Computed values

rev-vdW-DF2 predicts that CH3CHCH3* on Al/Cu-terminated η2-CuAl(001), Miller indices in the b < c < a setting has a minimum bond length from adsorbed-species carbon to surface aluminum of 2.03 Å and an adsorbate C–C bond length of 1.53 Å.

rev-vdW-DF2 predicts that CHCHNH adsorbed on the Al-terminated NiAl(100) surface has a minimum bond length from adsorbed-species carbon to surface aluminum of 2.05 Å, a minimum bond length from adsorbed-species nitrogen to surface aluminum of 2.02 Å, an internal C-H bond length of the adsorbate of 1.10 Å, an adsorbate C–C bond length of 1.38 Å, an internal C-N bond length of the adsorbate of 1.40 Å and an internal N-H bond length of the adsorbate of 1.03 Å.